| crystal | symmetry | case | method | wavenumber of the lowest-lying optical phonon at the Brillouin zone centre (negative if imaginary) [cm⁻¹] |
|---|---|---|---|---|
| fluorite-type CoSi2 | Fm-3m | - | GGA-PBE | 325.2 |
| tetragonal HfO2 (hafnium oxide) | P42/nmc | -1% biaxial strain in the (001) plane | PET-OMAD-S (machine-learned potential) | 105.6 |
| W2MoSi6 | C222 | +1.5% biaxial strain in the (001) plane | GGA-PBEsol | 153.5 |
| cubic Ba3NBi | Pm-3m | - | r²SCAN | -154.2 |